Calculated properties

crystal; symmetry; system; functional; remark; result
ferroelectric LiNbO3; R3c; La on Nb's site; DD-RSH-CAM; -; "highest stable defect charge state 4 e; minimum stable charge state -2 e"
lead zirconate titanate 50/50 (Pb2ZrTiO6); R3m, #160; Si(Pb), Wyckoff 3a site, 9-fold coordinated by O, mean neighbour distance 2.77 Å; r2SCAN with HSE06 band edges; -; "highest stable defect charge state 2 e; minimum stable charge state 0.00 e"
HfZrO4; P21; Ge on Hf's site, an ordered alloy; r2SCAN with HSE06 band edges; "the carriers may be the host's own; a charge may not be stable"; highest stable defect charge state 2 e
α-germanium(II) selenide; -; H(Se); DD-RSH-CAM; this method missed its lab check; "highest stable defect charge state 1 e; minimum stable charge state -1 e"
wurtzite cadmium monosulfide; P6_3mc, #186; Ni(i); DD-RSH-CAM; "a lower state may be missing; a further charge may be stable; this method missed its lab check"; "highest stable defect charge state 2 e; minimum stable charge state 0.00 e"
zinc-blende GaP; F-43m; Zr on Ga's site; DD-RSH-CAM; this method missed its lab check; "highest stable defect charge state 1 e; minimum stable charge state -1 e"
zinc blende carborundum; -; K(C); r2SCAN with HSE06 band edges; -; "highest stable defect charge state 4 e; minimum stable charge state 0.00 e"
rhombohedral germanium(II) telluride; -; Ag(i); HSE; "a lower state may be missing; this method missed its lab check"; "highest stable defect charge state 1 e; minimum stable charge state -1 e"
boron nitride (BN); F-43m, #216; P(i); HSE; "a lower state may be missing; a further charge may be stable; the guest may have taken a host atom's site; this method missed its lab check"; highest stable defect charge state 3 e
tungstia (WO3); P2_1/c, #14; As(i); HSE; "a lower state may be missing; a further charge may be stable; this method missed its lab check"; "highest stable defect charge state 3 e; minimum stable charge state 0.00 e"
o-hafnium(IV) oxide; Pca2_1, #29; Ar(i); DD-RSH-CAM; "the carriers may be the host's own; a lower state may be missing; a charge may not be stable; a further charge may be stable; this method missed its lab check"; highest stable defect charge state 4 e
α-trisilicon tetranitride; -; In(Si), substitutional on Wyckoff letter c (multiplicity 6), nitrogen coordination number 4, mean neighbour distance 1.74 Å; DD-RSH-CAM; "the carriers may be the host's own; a charge may not be stable; this method missed its lab check"; "highest stable defect charge state 1 e; minimum stable charge state -3 e"
2H-moly disulfide; -; Cl(i); DD-RSH-CAM; "a lower state may be missing; this method missed its lab check"; "highest stable defect charge state 1 e; minimum stable charge state -1 e"
Al7BN8; Cm; W on Al's site, an ordered alloy, on the 4b site with 4 N neighbours at a mean 1.90 Å; r2SCAN with HSE06 band edges; -; highest stable defect charge state 3 e
diamond-cubic germanium; -; C(i); DD-RSH-CAM; "a lower state may be missing; this method missed its lab check"; "highest stable defect charge state 1 e; minimum stable charge state -1 e"
magnesium aluminium oxide spinel; -; N(i); r2SCAN with HSE06 band edges; "a lower state may be missing; a further charge may be stable"; "highest stable defect charge state 3 e; minimum stable charge state -3 e"
YAG (Y3Al5O12); Ia-3d; Sn on Y's site; r2SCAN with HSE06 band edges; "a further charge may be stable; this method missed its lab check"; "highest stable defect charge state 1 e; minimum stable charge state -1 e"
sphalerite zinc telluride; -; Sn(Zn); HSE; -; "highest stable defect charge state 2 e; minimum stable charge state 0.00 e"
tetragonal perovskite lead(II) titanate; -; P(Pb); HSE; "a further charge may be stable; this method missed its lab check"; "highest stable defect charge state 3 e; minimum stable charge state 0.00 e"
zinc blende aluminum monophosphide; -; Cl(P); HSE; -; "highest stable defect charge state 2 e; minimum stable charge state 0.00 e"
Si2CN4; Aea2; interstitial O; r2SCAN with HSE06 band edges; "a lower state may be missing; a further charge may be stable"; "highest stable defect charge state 0.00 e; minimum stable charge state -2 e"
alpha-aluminum(III) oxide; -; Cr(Al); DD-RSH-CAM; "the carriers may be the host's own; a charge may not be stable; this method missed its lab check"; highest stable defect charge state 2 e
α-diantimony tritelluride; -; Si(Te), Wyckoff 3a site, 6-fold coordinated by Sb, mean neighbour distance 3.17 Å; DD-RSH-CAM; "a further charge may be stable; this method missed its lab check"; "highest stable defect charge state 0.00 e; minimum stable charge state -2 e"
2H-WSe2; P63/mmc; interstitial Cu; HSE; "a lower state may be missing; a further charge may be stable; this method missed its lab check"; "highest stable defect charge state 1 e; minimum stable charge state 0.00 e"
zinc blende gallium monoarsenide; -; Mo(i); DD-RSH-CAM; "a lower state may be missing; this method missed its lab check"; "highest stable defect charge state 2 e; minimum stable charge state 0.00 e"
GeSi3; P-4m2, #115; Te(Ge), ordered alloy; r2SCAN with HSE06 band edges; "a further charge may be stable; this method missed its lab check"; "highest stable defect charge state 2 e; minimum stable charge state 0.00 e"
cristobalite-like germanium(IV) selenide; I-42d, #122; O(i); r2SCAN+rVV10 with HSE06 band edges; "a lower state may be missing; a further charge may be stable"; "highest stable defect charge state 2 e; minimum stable charge state -2 e"
beta-gallium sesquioxide; -; Ti(i); r2SCAN with HSE06 band edges; "a lower state may be missing; a further charge may be stable"; "highest stable defect charge state 4 e; minimum stable charge state 0.00 e"
cubic aluminium arsenide; -; Na(i); r2SCAN with HSE06 band edges; a lower state may be missing; "highest stable defect charge state 1 e; minimum stable charge state 0.00 e"
IGZO (ZnInGaO4); R3m, #160; W(In); r2SCAN with HSE06 band edges; a further charge may be stable; "highest stable defect charge state 3 e; minimum stable charge state 0.00 e"
tritantalum pentanitride (Ta3N5); Cmcm, #63; Ru(Ta), Wyckoff position 8f, coordinated by 6 N at 2.09 Å on average; r2SCAN with HSE06 band edges; a further charge may be stable; highest stable defect charge state 3 e
trigonal Te; P3121; Si on Te's site; r2SCAN+rVV10 with HSE06 band edges; "a further charge may be stable; this method missed its lab check"; "highest stable defect charge state 0.00 e; minimum stable charge state -2 e"